* La$_{4}$AsTeSe$_{2}$ [P2/m, no. 10]: r2SCAN+rVV10 centre of gravity of the occupied As 4p states with respect to the Fermi energy -2.67 eV, Te 5s PDOS per atom integrated over occupied states 1.5, centre of gravity of the occupied Te 5s states with respect to the Fermi energy -12.18 eV, Te 5p PDOS per atom integrated over occupied states 4.3, centre of gravity of the occupied Te 5p states with respect to the Fermi energy -3.90 eV, Se 4p PDOS per atom integrated over occupied states 4.5
* NbRuGe [Pnma, no. 62]: DFT-r2SCAN mean imaginary part of the interband dielectric function from 800 to 2500 nm 37
* C12H13N2O8V [P-1]: r2SCAN+rVV10 shifted to the HSE06 gap RI at 589 nm (almost normal to the bc plane) 1.64, refractive index n for 589 nm light polarised at 18° to the c axis 1.90, index of refraction at 589 nm along a principal axis tilted 32° from b 1.92
* Tl$_{4}$Ra$_{3}$O$_{9}$ [R32, no. 155]: DFT-r2SCAN formation energy from the elements -1.51 eV per atom
* HfRhZn$_{3}$ [P2$_{1}$/m, no. 11]: DFT-r2SCAN formation energy from the elements -0.41 eV per atom
* ScMgZrAg [P4mm, no. 99]: DFT-r2SCAN principal EFG component V$_{zz}$ at the Ag site -3.84 ×10²¹ V/m², EFG asymmetry parameter η at the Ag site 0.00
* CsSb4Cl13 [I-4]: r2SCAN+rVV10 formation energy from the elements -1.26 eV per atom
* AgAuTeSe$_{3}$ [P2$_{1}$/m, no. 11]: r2SCAN+rVV10 elastic modulus c$_{44}$ 16.2 GPa, elastic modulus c$_{55}$ 9.2 GPa, elastic modulus c$_{66}$ 28.1 GPa, elastic modulus c$_{15}$ 5.5 GPa, elastic modulus c$_{25}$ 5.8 GPa, elastic modulus c$_{35}$ 3.8 GPa